| Crystal | Space group | System | Theory | Result |
|---|---|---|---|---|
| ordered In0.5Ga0.5Se | No. 84 | - | M06-SX | calculated minimum direct band gap 2.659 eV; median optical transition energy E_med 5.482 eV |
| KAg2PCl6 | R3 | - | HSE06 | calculated minimum direct band gap 3.927 eV |
| Ag2SiO3 (silver metasilicate) | No. 19 | -1.6% [010] uniaxial strain | HSE06 | calculated minimum direct band gap 1.978 eV |
| Ac2SiI2 | No. 164 | +2% (0001) biaxial strain, out-of-plane dimension fixed | r2SCANh | calculated minimum direct band gap 1.080 eV |
| ScOI | C2/m | -3% biaxial strain in the (100) plane, other dimensions held | rVV10 | calculated minimum direct band gap 2.128 eV |
| Hg4PbSe4Te | No. 44 | - | HSE06 | calculated minimum direct band gap 0.477 eV |
| C8H6Te2 | No. 14 | - | optB88-vdW | calculated minimum direct band gap 1.936 eV |
| C3H12AlN | No. 160 | +3.6% (11-20) biaxial strain, out-of-plane dimension fixed | r2SCAN+D3(BJ) | calculated minimum direct band gap 5.968 eV |
| C8H6N2O2S4 | No. 2 | at 0.5 gigapascals | optB86b-vdW | calculated minimum direct band gap 1.208 eV |
| NO2 (nitrogen dioxide) | No. 2 | at 4.5 gigapascals | HSE06+D3 | calculated minimum direct band gap 3.922 eV; G_VRH 11.12 GPa; Young's modulus E in the Hill approximation 30.14 GPa; polycrystalline Poisson's ratio ν (Hill average) 0.355 |
| Cs2ScAlF4Cl4 | No. 139 | in the unit cell of Rb2ScAlF4Cl4 | HSE06 | calculated minimum direct band gap 6.349 eV |
| BaMg2O3 | No. 71 | - | HSE06 | calculated minimum direct band gap 4.942 eV; directionally averaged hole effective mass (harmonic mean) 0.891 m_e |
| C6F2N4S2 | No. 14 | at 6 gigapascals | HSE06+D3 | calculated minimum direct band gap 2.046 eV |
| ordered Sn1.5Ge1.5Cl8 | No. 1 | - | HSE06 | calculated minimum direct band gap 2.497 eV; directionally averaged hole effective mass (harmonic mean) 1.175 m_e |
| C4H8Cl2N8Zn | No. 14 | at 1.5 gigapascals | DD-RSH-CAM | calculated minimum direct band gap 7.745 eV |
| pyrite-type MgSe2 | - | - | PBEsol | calculated minimum direct band gap 1.748 eV |